Computed values

- C3N3Cl3(010) [C2/c]: r²SCAN+D4 surface energy σ 0.15 J/m2
- LiAu7Al2(105) [I4/mmm]: r2SCAN meta-GGA surface energy σ 0.91 J/m2
- NaAlS2 [I-42d], (110) surface: r²SCAN+rVV10 surface energy σ 0.70 J/m2
- Ti4MoCo(001) [Cmmm]: r2SCAN meta-GGA surface energy σ 2.04 J/m2
- ScCoGe3(021) [Cmmm], no spin: r2SCAN meta-GGA surface energy σ 1.24 J/m2
- C15 HfW2 [Fd-3m], (211) surface: r2SCAN meta-GGA surface energy σ 3.36 J/m2
- Ti2ZnN(130) [Cmcm]: r2SCAN meta-GGA surface energy σ 2.04 J/m2
- Ti3Pd5(110) [P4/mmm]: r2SCAN meta-GGA surface energy σ 1.66 J/m2
- Sc3Fe7B2(01-18) [R-3m]: r2SCAN meta-GGA surface energy σ 2.35 J/m2
- Fe2Be [I4/mcm], (110) surface: r2SCAN meta-GGA surface energy σ 2.73 J/m2
- MnAl3 [P42/mnm], (211) surface: r2SCAN meta-GGA surface energy σ 1.56 J/m2
- ordered CdTe0.8Se0.2(11-21) [P3m1]: r²SCAN+rVV10 surface energy σ 0.38 J/m2
- zinc-blende InSb(110): r2SCAN meta-GGA surface energy σ 0.45 J/m2
- ScTi2N3 [P-3m1], (10-12) surface: r2SCAN meta-GGA surface energy σ 1.46 J/m2
- FeCoSi(101) [Pnma]: r2SCAN meta-GGA surface energy σ 1.84 J/m2
- Ca3ZnO(210) [Pm-3m]: r2SCAN meta-GGA surface energy σ 0.84 J/m2
- NiAsO3 [P-31m], (2-1-11) surface: r²SCAN+U surface energy σ 0.84 J/m2
- Sc3GeN2 [P63/mmc], (10-11) surface: r²SCAN+rVV10 surface energy σ 1.85 J/m2
- YO(OH) [P21/m], (001) facet: r²SCAN+rVV10 surface energy σ 0.59 J/m2
- Ti2Ni [Fd-3m], (111) surface: r2SCAN meta-GGA surface energy σ 2.15 J/m2
- Mn2RhPb(112) [I-4m2]: r2SCAN meta-GGA surface energy σ 0.84 J/m2
- Ba3LaH8(211) [Pm-3m]: r2SCAN meta-GGA surface energy σ 0.52 J/m2
- monticellite (CaMgSiO4) [Pnma], (121) facet: r2SCAN meta-GGA surface energy σ 1.37 J/m2
- GdZnAlGe2(10-13) [P3m1]: DFT (PBEsol) surface energy σ 1.03 J/m2